Computed values

Q: What does DFT-r2SCAN give for yttrium at the silicon position in beta-trisilicon tetranitride (ground-state configuration in each charge state) (remark: not checked against measurements)?
A: The defect relaxation volume for q = 0 is 17.5 Å^3.

Task: estimate the DD-r²SCAN result for Y on Ge's site in diamond-cubic Ge (Fd-3m) (in its lowest form at each charge).
Answer: charge-state -1 relaxation volume, Fermi level pinned to the valence band edge 11.7 Å^3, relaxation volume at charge -1, Fermi level at the bottom of the conduction band 4.0 Å^3, slope of defect formation energy vs. (001) biaxial tensile strain, charge state -1, Fermi level at VBM -70 meV/%, strain sensitivity of the defect formation energy under [110] uniaxial tensile stress, signed minimum over orientations (q = -1, Fermi level at VBM) -59 meV/% and max. dE_f/dε over orientations (uniaxial stress ∥ [110], tensile ε > 0, q = -1, E_F = E_VBM) -10 meV/%

Task: estimate the DFT-HSE06 result for B on C's site next to P on Si's site in 4H-SiC (P63mc) (in its lowest form at each charge) (remark: not checked against measurements).
Answer: charge-state +1 relaxation volume, Fermi level pinned to the valence band edge 2.2 Å^3, relaxation volume at charge +1, Fermi level at the bottom of the conduction band 2.6 Å^3, slope of defect formation energy vs. (001) biaxial tensile strain, charge state +1, Fermi level at VBM -47 meV/%, strain sensitivity of the defect formation energy under [100] uniaxial tensile stress, signed minimum over orientations (q = +1, Fermi level at VBM) -59 meV/% and max. dE_f/dε over orientations (uniaxial stress ∥ [100], tensile ε > 0, q = +1, E_F = E_VBM) 33 meV/%

Task: estimate the DFT-r2SCAN result for the bound vacancy–fluorine pair in Rh (metallic rhodium) (Fm-3m) (F adjacent to 9 Rh) (remark: rough, from a coarse k-mesh).
Answer: trace of the relaxation volume tensor -0.6 Å^3

Task: estimate the DFT-r2SCAN result for a defect pair of carbon at the oxygen position and an oxygen vacancy defect in monoclinic hafnium dioxide (P21/c) (ground-state configuration in each charge state) (remark: not checked against measurements).
Answer: charge-state -2 relaxation volume, Fermi level pinned to the valence band edge 7.7 Å^3, relaxation volume at charge -2, Fermi level at the bottom of the conduction band 5.9 Å^3, slope of defect formation energy vs. (001) biaxial tensile strain, charge state -2, Fermi level at VBM -114 meV/% and strain sensitivity of the charged-state formation energy at the VBM, q = -2, uniaxial tensile stress along [100], signed per unit tensile strain -136 meV/%

Task: estimate the DD-r²SCAN result for zinc at the lanthanum position in A-lanthanum(III) oxide (ground-state configuration in each charge state) (remark: not checked against measurements).
Answer: charge-state -1 relaxation volume, Fermi level pinned to the valence band edge -2.7 Å^3, relaxation volume at charge -1, Fermi level at the bottom of the conduction band -3.2 Å^3, slope of defect formation energy vs. (001) biaxial tensile strain, charge state -1, Fermi level at VBM 116 meV/% and strain sensitivity of the charged-state formation energy at the VBM, q = -1, uniaxial tensile stress along [100], signed per unit tensile strain 22 meV/%

Task: estimate the HSEsol result for tin at the zirconium position in monoclinic zirconium oxide (ground-state configuration in each charge state) (remark: not checked against measurements).
Answer: defect relaxation volume for q = 0 -0.3 Å^3, dE_f/dε for biaxial strain in the (001) plane, tension positive, q = 0 38 meV/% and ∂E_form/∂ε for [100] uniaxial loading with free lateral relaxation, tensile strain positive, charge 0 4 meV/%

Q: What does RPBE give for Nb on Au's site in Au (Fm-3m) (remark: the same calculation in PBEsol missed its lab check)?
A: The trace of the relaxation volume tensor is -0.1 Å^3, the rate of change of formation energy with (111) in-plane biaxial tensile strain is 0 meV/% and the ∂E_form/∂ε for [100] uniaxial loading with free lateral relaxation, tensile strain positive is 0 meV/%.

Q: What does DFT-r2SCAN give for carbon at the silicon position in CoSi (cobalt monosilicide) (P213)?
A: The Ω_rel (supercell size: 216 sites) is -2.8 Å^3, the shortest defect–Co distance is 2.01 angstrom, the distance of the C defect atom from the centre of its site is 0.21 angstrom and the net atomic charge of the C defect atom from Bader analysis is -0.76 e.

Task: estimate the DFT-HSE06 result for Pt on Mg's site in MgO (Fm-3m) (in its lowest form at each charge) (remark: not checked against measurements).
Answer: defect relaxation volume for q = 0 7.4 Å^3

Task: estimate the DFT-r2SCAN result for interstitial Li in LiAl (Fd-3m) (in an open site, not as a dumbbell, lowest such form found).
Answer: Ω_rel (supercell size: 108 sites) 17.2 Å^3 and Bader net charge of the lithium interstitial 0.79 e

Q: What does DFT-r2SCAN give for Si on Pt's site in Pt2Si (I4/mmm)?
A: The Ω_rel (supercell size: 216 sites) is 0.7 Å^3, the shortest defect–Si distance is 2.54 angstrom and the net atomic charge of the Si defect atom from Bader analysis is 0.43 e.

Task: estimate the DFT-r2SCAN result for In on Ru's site in RuAl (Pm-3m).
Answer: Ω_rel (supercell size: 216 sites) 8.0 Å^3, shortest defect–Al distance 2.77 angstrom and net atomic charge of the In defect atom from Bader analysis -0.30 e

Q: What does DFT-r2SCAN give for a carbon interstitial defect in Pt (platinum) (Fm-3m) (energetically preferred site, C with 4 neighboring Pt) (remark: run without spin, though r2SCAN would give the crystal moments; rough, from a coarse k-mesh)?
A: The trace of the relaxation volume tensor is 12.1 Å^3.

Task: estimate the DFT-r2SCAN result for magnesium at the titanium position in TiSi2 (titanium disilicide) (Fddd) (lattice parameters ordered a < b < c).
Answer: Ω_rel (supercell size: 192 sites) 5.8 Å^3, shortest defect–Si distance 2.63 angstrom and net atomic charge of the Mg defect atom from Bader analysis 1.63 e

Q: What does DD-r²SCAN give for selenium at the nitrogen position in alpha-gallium(III) nitride (ground-state configuration in each charge state) (remark: not checked against measurements)?
A: The charge-state +1 relaxation volume, Fermi level pinned to the valence band edge is 16.2 Å^3, the relaxation volume at charge +1, Fermi level at the bottom of the conduction band is 22.2 Å^3, the slope of defect formation energy vs. (001) biaxial tensile strain, charge state +1, Fermi level at VBM is -341 meV/% and the strain sensitivity of the charged-state formation energy at the VBM, q = +1, uniaxial tensile stress along [100], signed per unit tensile strain is -115 meV/%.